{"formula": "t-HfO₂ (110) slab in vacuum (P42/nmc, 3 cation layers)", "case": "3.6 x 3.6 x 5.2 Å reference cell for hkl, uncovered surfaces", "xc": "r2SCAN on r2SCAN+rVV10 geometries", "remark": "not checked against measurements", "total energy of the corresponding bulk phase relative to the bulk m-phase (P21/c) [meV per cation]": 147.5}
{"formula": "α-AlF₃(011̄2) + 1 AlF₃", "case": "reaction AlI3* → AlI3(g) at the added Al atom (originally bonded to 5 F), cell area 1.92 nm²", "xc": "r2SCAN+rVV10", "remark": "not checked against measurements; a state may be metastable", "etch product desorption energy [eV]": 2.72}
{"formula": "one Ti atom on free-standing graphene with a 21.8° tilt boundary of pentagons and heptagons", "case": "where it lands", "xc": "r2SCAN+rVV10", "electrons lost by Ti according to Bader charge analysis [e]": 1.33, "Hirshfeld spin moment of Ti [μ_B]": 1.54, "total magnetisation [μ_B]": 2, "distance of closest approach between Ti and C atoms [Å]": 2.23}
{"formula": "gaseous RhCl2Br", "case": "name: bromodichlororhodium", "xc": "PBE0-D3(BJ)//ωB97X-D3(BJ)", "remark": "not checked against measurements; a ground state's spin is unsure; not a one-electron transition, so may not be a spectrum's first strong band", "anion vertical electron detachment energy (VEDE) [eV]": 4.51}
{"formula": "acac adsorbed on Ni(111)", "case": "acac: acetylacetonate", "xc": "rev-vdW-DF2", "nearest surface Ni distance from adsorbate C [Å]": 2.00, "nearest surface Ni distance from adsorbate O [Å]": 1.96, "longest carbon-carbon bond length in the adsorbate [Å]": 1.51, "C–O bond length in the adsorbate [Å]": 1.35}
{"formula": "clean tungsten (110) surface", "case": "reaction MoCl5 → MoCl4* + Cl* at a full inhibitor layer of (dimethylamino)trimethylsilane (bound by SiMe3(NMe2) → SiC5H14N* + ½ H2; 2.0 per nm²), in-plane cell area 1.48 nm², pressure of the gas 10 Pa", "xc": "transition-state theory on optB88-vdW//r2SCAN+rVV10", "remark": "not checked against measurements; from a constrained structure, not a true saddle; the inhibitors move aside, over an unknown barrier; with estimated vibrations", "kB T² d ln k/dT for the reaction from the adsorbed state at 400 °C [eV]": 0.32, "log10 of the forward rate constant from the adsorbed state (s⁻¹) at 400 °C": 10.8, "decadic logarithm of the reverse reaction rate constant, k in s⁻¹, at 400 °C": 11.9, "log10 of the forward rate per site in s⁻¹ at 400 °C, ignoring the reverse reaction": 4.1}
{"formula": "hexagonal niobium(II) sulfide", "sg": "P6̄m2", "case": "monocrystalline with (101̄1) top facet, current flow along [1̄21̄0], zero surface specularity", "xc": "r2SCAN + a Boltzmann size-effect model", "remark": "not checked against measurements; its bulk resistivity comes from a calculation that missed its lab check", "295 K resistivity of a 5 nm-thick film [μΩ·cm]": 33.3, "295 K resistivity of a 10 nm-thick film [μΩ·cm]": 28.0, "295 K resistivity of a 20 nm-thick film [μΩ·cm]": 25.5}
{"formula": "bare Cu(100) substrate", "case": "ordered monolayer of the phosphonic acid C18H39O3P (R-PO(OH)2 → RPO3H* + ½ H2, R = octadecyl), packing density 4.51 molecules/nm², 2 per supercell", "xc": "optB88-vdW on rev-vdW-DF2 geometries", "remark": "not checked against measurements; noisy by about 0.05 eV", "work function of the bare surface [eV]": 4.83}
{"formula": "gaseous ScCp2Et", "xc": "PBE0-D3(BJ)", "dipole moment [D]": 0.75, "HOMO energy, E_HOMO [eV]": -5.87, "calculated HOMO-LUMO energy gap [eV]": 4.79, "E_ZPVE [kJ/mol]": 609.7, "S°_298 [J/(mol K)]": 471, "harmonic frequency of the strongest IR band [cm-1]": 803}
{"formula": "surface reaction BOH_ads → OH_ads + B_ads on single-crystal Mo(110)", "xc": "optB88-vdW//rev-vdW-DF2", "remark": "the same calculation in rev-vdW-DF2 missed its lab check", "Ea from the adsorbed reactant [eV]": 1.39}
{"formula": "one excess Y atom in hydrogenated a-SiCN at 39 at.% H", "case": "net charge +2, Fermi energy at midgap, cell average over ground-state sites", "xc": "r2SCAN+rVV10 on r2SCAN geometries", "remark": "not checked against measurements; the glass is a bond-switching model; charge or spin leaves the guest in some cells; the glass settled further in some cells", "insertion energy relative to bulk Y [eV]": 1.28, "incorporation energy relative to an isolated Y atom [eV]": -3.05}
{"formula": "zinc-blende AlAs", "sg": "F-43m", "case": "S on As's site, charge +1, no free-carrier scattering, 1e20 defects/cm³", "xc": "r2SCAN + T-matrix and Boltzmann transport", "remark": "this method missed its lab check on dopants that give free carriers; the defect's scattering is probably a little low", "lattice thermal conductivity reduction at 300 K [%]": 39, "excess thermal resistivity at 300 K [m K/kW]": 6.3}
{"formula": "tr6-calcium disilicide", "case": "orientation-averaged, single crystal, diffuse surface scattering (p = 0)", "xc": "r2SCAN + a Boltzmann size-effect model", "remark": "not checked against measurements; its bulk resistivity comes from a calculation that missed its lab check", "295 K resistivity of a square nanowire, 5 nm × 5 nm cross-section [μΩ·cm]": 136, "295 K resistivity of a square nanowire, 10 nm × 10 nm cross-section [μΩ·cm]": 81.7, "295 K resistivity of a square nanowire, 20 nm × 20 nm cross-section [μΩ·cm]": 54.0, "295 K resistivity of a square nanowire, 50 nm × 50 nm cross-section [μΩ·cm]": 37.3}
{"formula": "an O vacancy near the interface of HfO2/SiO2 on Si(001)", "case": "0.1 Å into the amorphous SiO2 from interface 2, the first interface of SiO2 with HfO2, at a site bonded to 2 Hf + 1 Si, Fermi level at the VBM of Si, against O2 molecules", "xc": "HISS", "remark": "one site in one model; not checked against measurements", "formation energy of the defect with charge q = 0 [eV]": 5.96}
{"formula": "amorphous In-Ga-Zn-O (In:Ga:Zn = 2:1:2)", "case": "O atom (bonded to 3 In and 1 Zn at 2.02 to 2.24 Å), quenched structure 2, no defects", "xc": "r2SCAN", "remark": "such values missed their lab check; a learned potential made the glass", "¹⁷O NMR quadrupolar coupling parameter C_Q [MHz]": -2.29, "η (EFG)": 0.62}
{"formula": "gas-phase dissociation IrCp(C2Me2)(CO) → IrCp(C2Me2) + CO", "case": "C2Me2: 2-butyne", "xc": "ωB97M-V//ωB97X-D3(BJ)", "remark": "not checked against measurements", "BDE at 0 K [eV]": 0.99}